DFT results

low-density a-InGaZnO₄ (ρ = 5.24 g/cm³), Zn atom (bonded to 4 O; 3.40 Å from the defect) at interstitial H (charge -1; as H on metal; nearest metals Zn at 1.6 Å, Zn at 1.7 Å, In at 3.3 Å, Zn at 3.4 Å and Zn at 3.4 Å)
functional: r2SCAN meta-GGA
remark: such values missed their lab check; a learned potential made the glass; usually not the lowest form at this charge
quadrupole coupling C_Q of ⁶⁷Zn: -16.4 MHz
field-gradient asymmetry η: 0.83